Calculated properties

| Compound | Symmetry | System | Theory | Remark | Result |
|---|---|---|---|---|---|
| rock salt AlN with B on 16.7% of the cation sites | - | stress-free, one quasi-random Al40B8N48 cell | r2SCAN+rVV10 | - | mean net Bader charge of Al 2.54 e; mean net Bader charge of B 2.26 e; mean net Bader charge of N -2.49 e |
| substitutional N on the O site in amorphous In-Zn-O (In:Zn = 1:2) | - | O site originally coordinated by three Zn atoms at 1.86, 1.90 and 1.90 Å | DD-PBE0 | a learned potential made the glass; not checked against measurements, and a related check on crystals missed; a single hole may be bound too weakly; one site in one model | effective U parameter (correlation energy) 0.18 eV |
| capture of a free electron by vapor-phase Si(SiH3)F3 with dissociation to SiF3⁻ + SiH3 | - | - | CCSD(T)//ωB97X-D3(BJ) | not checked against measurements | 0 K thermochemical limit for the reaction 1.17 eV |
| free pair of neutral fluorine and chlorine atoms | - | collision: head-on, energy: CM frame, electronic state: lowest found | scalar-relativistic r2SCAN | not checked against measurements | distance of closest approach at 1000 eV 0.3508 Å; distance of closest approach at 3000 eV 0.2154 Å |
| surface reaction CH2CHC(ads) → CHCHC(ads) + H(ads) on ScSi(010) with mixed Sc/Si termination (c < a < b) | - | - | r2SCAN+rVV10//rev-vdW-DF2 | not checked against measurements | ΔEr (each adsorbed species calculated separately) -0.23 eV |
| an O vacancy with added H near the interface of amorphous SiO2 on amorphous InGaZnO4 (model 2) | - | 3.4 Å into the amorphous InGaZnO4 from interface 2 | HSE06 | one site in one model; a metastable level; the glass itself may hold the carrier; the passivant doesn't stay bonded at the defect; includes a wider rearrangement of the stack; this method missed its lab check | (+2/+1) charge transition level above the VBM of amorphous InGaZnO4 1.76 eV |
| TiN (100), bare | - | reaction [C4H10O3Si]H* + MoCl5 → [C4H10O3Si]MoCl4* + HCl at a full inhibitor layer of butyltrihydroxysilane (bound by Si(nBu)(OH)3 → SiC4H11O3* + ½ H2; 5.6 per nm²), cell footprint 1.78 nm² | rev-vdW-DF2//r2SCAN+rVV10 | not checked against measurements; from a constrained structure, not a true saddle | transition-state level, with the zero of energy at the separated reactants 4.88 eV |
| amorphous HfO2 bearing 6.7 OH groups per square nanometer | - | N atom (in C8H25N4Sn; bonded to H, 2 C and Sn; donating an H bond to O) of reacted Sn(NMe2)4 (turned into C8H25N4Sn (with H from the slab, on Hf and O)), coverage = 0.84/nm2 | r2SCAN+rVV10 | one small patch, and a learned potential made the glass; other products may be lower | N–H bond length 1.04 Å; smallest bonded N–C distance 1.46 Å; length of the longest nitrogen–carbon bond 1.47 Å; N–Sn bond length 2.28 Å; H···O distance as donor D in D–H···O 1.70 Å; height z (z = 0 at the top heavy atom of the adsorbate-free surface) 0.7 Å |
| amorphous In-Zn oxide (In:Zn = 1:5) | - | Zn atom (bonded to 4 O; 3.99 Å from the defect) (the lower in coupling of 2 such) at interstitial H (charge -1; as H on metal; nearest metals Zn at 1.6 Å, Zn at 1.7 Å, Zn at 2.7 Å, Zn at 2.7 Å and Zn at 2.8 Å) | r2SCAN | such values missed their lab check; a learned potential made the glass; usually not the lowest form at this charge | C_Q (e²qQ/h) of ⁶⁷Zn 20.2 MHz; asymmetry parameter of the nuclear quadrupole interaction 0.52 |
| C substituting for Si at the coincidence interface of Si-terminated CoSi2(111) with Ta-terminated WC-type TaN(0001) | - | one solute atom per 0.86 nm², matched at 7:12 surface cells, rotated by 10.9°, TaN strained by -2.2% and -2.2% | r2SCAN | not checked against measurements; an idealized interface, with no sites tried inside the TaN; the solute relaxes over 1 Å off that site | solute binding energy at the most stable site relative to a substitutional site in bulk CoSi2, negative if bound -2.50 eV |
| dissociation of TeO2Br into TeO2 and Br in the gas phase | - | - | PBE0-D3(BJ)//ωB97X-D3(BJ) | not checked against measurements | dissociation energy at 0 K 1.00 eV |
| CHCH2CHC adsorbed on the Rh(211) surface | - | - | rev-vdW-DF2 | - | Bader charge on the adsorbate (net) -0.45 e; work function change upon adsorption at one adsorbate per 1.07 nm² -0.42 eV; ω_max of the adsorbate (harmonic) 2981 cm-1 |
| SiH3SiH2 adsorbed on F-precovered Mo(110) with 7.1 F atoms per nm² | - | 1.12 nm² of surface per periodic cell | RPBE//rev-vdW-DF2 | the same calculation in rev-vdW-DF2 missed its lab check on clean surfaces; the layer rearranges into a higher form than its reference, and a lower one may exist; an adsorbate has partly split | formation energy ΔEf with respect to gaseous SiH4 and H2 -1.79 eV; change in adsorption energy relative to the clean surface (positive = weaker binding) -0.20 eV |
| W (110), bare | - | (cyclopentadienyl)tris(dimethylamido)hafnium adsorbed on a full inhibitor layer of butylamine (bound by BuNH2 → C4H10N* + ½ H2; 6.1 per nm²), less one molecule per cell,, cell footprint 1.48 nm² | optB88-vdW//r2SCAN+rVV10 | not checked against measurements | E_ads of the molecule (negative = bound) -0.95 eV |
| dissociation of adsorbed CH3CNC into adsorbed CH2CNC and H on Ru(10-15) | - | - | r2SCAN+rVV10//rev-vdW-DF2 | the same calculation in rev-vdW-DF2 missed its lab check | activation energy from the adsorbed reactant 0.48 eV |
| coincidence interface of Al(111) with N-terminated TiN(111) | - | 13:12 coincidence cell, rotation angle 16.1°, TiN strained by -1.7% and -1.7% | RPBE | not checked against measurements; an idealized interface; the clean interface may be only metastable | work of separation for cohesive failure in the Al, leaving its interfacial layer bonded to the other side 1.77 J m-2 |
| tungstenite (WS2) | P63/mmc | Ga substitutional on W | HSE06 | not checked against measurements | lowest stable charge state -2 e |
| intermediate in the aqueous cleavage of the Si-O bond of Si(CH3)3-OSiH3 (a cluster model of a low-k organosilicate) by OH⁻ | - | 3 further explicit waters, etchant at 1 mol/L, associative path; at this point: adduct | B3LYP-D4/C-PCM | - | Si–O distance to the leaving group 1.997 Å |
| gas-phase ion-pair formation e⁻ + Ru(allyl)(cod) → Ru(cod)⁺ + allyl⁻ + e⁻ | - | cod: 1,5-cyclooctadiene | r2SCAN-D4//ωB97X-D3(BJ) | not checked against measurements | 0 K thermochemical limit for the reaction 8.50 eV |
| HCHO on 1 ML H-capped Si(111) (one H atop each top Si) | - | undissociated, 0.87 molecules/nm² | r2SCAN+rVV10 | - | Bader charge on the adsorbate (net, positive for electron loss) -0.02 e; adsorption-induced change in vacuum level, ΔE_vac -0.07 eV |
| aqueous conversion of [In(C8H5O4)(OH)(H2O)4]⁺ (octahedral, singlet, ligand bound by 1 carboxyl O, protonated at carboxyl O) to [In(C8H5O4)(OH)(H2O)3]⁺ (octahedral, singlet, ligand bound by 2 carboxyl O, protonated at carboxyl O) | - | balanced by liquid water; ligand, in any protonation state: phthalate | LC-ωPBE-D3(BJ)/SMD//B3LYP-D4 with no outer waters | not checked against measurements | standard Gibbs free energy change at 25 °C -4.2 kJ/mol |
| free pair of neutral manganese and strontium atoms | - | collision: head-on, energy: CM frame, electronic state: lowest found | scalar-relativistic LDA | not checked against measurements | distance of closest approach at 1000 eV 0.577 Å; distance of closest approach at 3000 eV 0.3989 Å |
| 6-cation-layer free-standing (0001) slab of hexagonal wurtzite AlN (P63mc) | - | 2×2 in-plane cell, positive termination decorated with F⁻ and negative termination with H⁺, 4 of each per 33 Å² | r2SCAN+rVV10 | not checked against measurements | effective CN in cation plane 1, counted from the surface toward which the polarization points 5.1; effective CN in cation plane 2, counted from the surface toward which the polarization points 3.9; effective CN in cation plane 3, counted from the surface toward which the polarization points 4.0; effective CN in cation plane 4, counted from the surface toward which the polarization points 4.0; effective CN in cation plane 5, counted from the surface toward which the polarization points 3.9; effective CN in cation plane 6, counted from the surface toward which the polarization points 4.0 |
| ZnO (P63mc) with Br on 6.25% of the O sites (2.6×10²¹ cm⁻³) | - | periodic array of neutral dopants, at the undoped r2SCAN lattice, no spin-orbit coupling | r2SCAN | the same calculation in HSE06 missed its lab check | calculated change in Eg on adding as many electrons to the undoped host in jellium -0.057 eV; blue shift of the absorption edge of the undoped host at the same electron concentration in jellium 1.958 eV; optical effective mass m*_opt of the dopant-free host with as many extra electrons and a uniform neutralizing background 0.583 m0; Drude plasma frequency of the pristine host with the same electron concentration and a uniform compensating background 2.50 eV |